TaNbAsP (Cm, no. 8) | DFT-PBE | volume 16.8 Å³/atom